When magnesium substituting for gallium at the 180-degree domain wall on (10-10) in wurtzite GaN (the zigzag inversion boundary IDB*, charge -1, one defect per 99 Å² of wall, wall moving held flat) is calculated with r2SCAN on r2SCAN+rVV10 geometries (remark: not checked against measurements; uncorrected for its images' field, which can attract the wall), the activation energy of the single wall step that crosses the defect, taken in the easier direction is 3.366 eV, the energy barrier for the domain wall to step through the defect in the harder direction is 3.555 eV, the overall activation energy for the domain wall to cross the defect, easier direction is 3.536 eV and the overall energy barrier for the domain wall to pass the defect, harder direction is 3.555 eV.
When intact adsorbed EtOH on clean α-Al2O3(0001) surface (coverage 0.73 per nm²) is calculated with r2SCAN on r2SCAN+rVV10 geometries, the E_vac(with adsorbate) − E_vac(without adsorbate) is -0.53 eV.
When a surface O atom (bonded to 2 Hf, and to Hf of the adsorbate; accepting an H bond from O; 0.7 Å below the adsorbate-free surface's top heavy atom) beside reacted HfCl4 (split into Cl3Hf (on Hf and O) and Cl (on Hf)) on hydroxylated monoclinic HfO2(-111), with 2.3 terminal OH and 2.3 bridging OH per nm² (coverage 0.76 per nm²) is calculated with r2SCAN ΔSCF on r2SCAN+rVV10 geometries (remark: its lab check passed, but had no case like this; other products may be lower), the binding energy E_b of the oxygen 1s level with respect to the vacuum level of the surface without adsorbates (calibrated to one measured line) is 535.54 eV, the O 1s CLS relative to the substrate component is 0.34 eV, the initial-state O 1s chemical shift referenced to the substrate signal is 0.19 eV and the final-state relaxation term in BE(O 1s) − BE(substrate O 1s) is 0.15 eV.
We ran r2SCAN on the As_Mg defect in rutile MgF2 and found that its nearest-neighbor As-F distance (charge state -1) is 2.12 Å, its As dopant offset from the lattice site at q = -1 is 0.02 Å, its nearest-neighbor As-F distance (charge state -2) is 1.99 Å, its As dopant offset from the lattice site at q = -2 is 1.11 Å, its nearest-neighbor As-F distance (charge state -3) is 1.99 Å and its As dopant offset from the lattice site at q = -3 is 1.23 Å.
When a vacant N site near the interface of Si3N4 on both polar faces of Al0.25Ga0.75N (3.7 Å into the amorphous Si3N4 from interface 2, the N face, (000-1), of Al0.25Ga0.75N against Si3N4, at a site bonded to 3 Si) is calculated with HSE06 (remark: one site in one model; the carrier is trapped on other atoms nearby), the net magnetic moment (spin only) in charge state 0 is 1 μ_B, the nearest Si–Si spacing across the vacancy for q = 0 is 2.25 Å and the Hirshfeld spin moment of the N atom carrying the most spin, charge state 0 is 0.65 μ_B.
We ran HSE06 on r2SCAN geometries on a Ga atom (neighbours O at 1.80, 1.85 and 1.89 Å; nearest metal Zn at 2.73 Å; 2.25 Å from the defect) with the most spin in its sphere at an O vacancy holding one H (charge 0; as H on metal; the missing O was bonded to 2 In, 1 Ga and 1 Zn; nearest metals Zn at 2.1 Å, In at 2.2 Å, In at 2.2 Å, Ga at 2.2 Å and Zn at 3.4 Å) in amorphous oxide with a metal composition of In:Ga:Zn = 2:1:3 (remark: not checked against measurements; a learned potential made the glass; this method's Ga and In couplings were 30 to 70% too small in two measured radicals; the isotropic part lacks core polarization; this form is never the stable one in HSE06) and found that its isotropic hyperfine parameter for ⁶⁹Ga is 996 MHz, its principal value of A(⁶⁹Ga) with the smallest magnitude is 934 MHz, its principal ⁶⁹Ga HFCC (middle in magnitude) is 937 MHz and its ⁶⁹Ga HFC tensor principal value of greatest magnitude is 1118 MHz.
We ran r2SCAN on wurtzite-type Al0.67Sc0.33N with gallium substituted on 8.33% of the cation sites ((0001) film at -2% biaxial strain, one quasi-random Al28Sc16Ga4N48 cell, lowest unconstrained path found for polarization reversal in 48 formula units) (remark: not checked against measurements) and found that its ferroelectric switching barrier is 71.9 meV per formula unit.
We ran detailed balance with unit sticking on r2SCAN+rVV10//rev-vdW-DF2 on MoOF3/Mo(111) (remark: the same calculation in rev-vdW-DF2 missed its lab check on binding energies; some starts fell apart, so it may be short-lived) and found that its log10 of the desorption rate constant in s⁻¹ at 200 °C is -46.3, its log10 of the desorption rate constant in s⁻¹ at 300 °C is -34.9 and its log10 of the desorption rate constant in s⁻¹ at 400 °C is -26.9.
We ran HSE06 on r2SCAN geometries on SiGe (F-43m) with Sn on 3.12% of the Ge sites (7.3×10²⁰ cm⁻³) (ordered alloy, periodic array of neutral dopants, at the undoped r2SCAN lattice, no spin-orbit coupling) (remark: not checked against measurements) and found that its E_c(L) − E_CBM in the undoped host is 0.427 eV and its conduction valley shift (E_L − E_c)_doped − (E_L − E_c)_undoped is 0.020 eV.
We ran r2SCAN molecular dynamics on the S knock-on in WS2 (2H polytype, bonded to 3 W, 150-atom cell at 0 K, at r2SCAN+rVV10's lattice, kicked about 3° off the line of one of its bonds, away from that neighbour, 98° from pointing at a bonded neighbour, 133° from the c axis, on a line that passes 0.3 Å from the S atom 4.8 Å ahead, one trajectory after a recoil of 9.95 eV) and found that its PKA displacement at t = 4.23 fs is 0.32 Å, its PKA displacement at t = 5.73 fs is 0.44 Å, its PKA displacement at t = 8.83 fs is 0.66 Å, its PKA displacement at t = 12.12 fs is 0.88 Å, its PKA displacement at t = 17.55 fs is 1.21 Å and its PKA displacement at t = 26.18 fs is 1.65 Å.
We ran ωB97M-V//ωB97X-D3(BJ) on the gas-phase silylation Ru(EtCp)(dmpd) + SiH4 → Ru(SiH3)(dmpd) + EtCpH (EtCpH: 1-ethylcyclopentadiene, dmpd: 2,4-dimethylpentadienyl) (remark: not checked against measurements) and found that its molar reaction enthalpy Δ_rH at T = 298 K is 269.8 kJ/mol, its ΔG of reaction at 100 °C and 1 bar is 244.3 kJ/mol, its ΔG of reaction at 200 °C and 1 bar is 237.6 kJ/mol, its ΔG of reaction at 300 °C and 1 bar is 230.9 kJ/mol and its ΔG of reaction at 400 °C and 1 bar is 224.2 kJ/mol.
When Al in place of one Si atom in the top plane of the Ru/Si-terminated CsCl-type RuSi(110) surface is calculated with rev-vdW-DF2, the Al z-coordinate relative to the top atoms of the clean slab (positive towards vacuum) is 0.14 Å, the Al off-centering distance is 0.14 Å, the minimum Al–Ru interatomic distance is 2.62 Å, the minimum Al–Si interatomic distance is 2.86 Å, the QTAIM charge of Al is 1.50 e and the maximum relaxation distance of any host atom is 0.08 Å.